HSE06 gives the Al-vacancy pair (Al_Ga–V_Ga) in wurtzite gallium nitride (net spin moment: 2 μB for charge -1, 1 μB for charge -2) (remark: such values missed their lab check) an emission FWHM at 0 K for hole capture in charge state -2 of 0.34 eV. HSE06 gives fluorine incorporated in place of oxygen in the amorphous InGaZnO4 network (O site with bonds of 1.86 Å to Ga, 2.17 Å to In, and 2.18 and 2.19 Å to Zn before substitution) (remark: a learned potential made the glass; not checked against measurements; one site in one model) a Fermi level, counted upwards from the conduction band minimum, at which the ion takes two electrons and parts into a neutral O vacancy and a distant ion (charge +1) of 0.57 eV.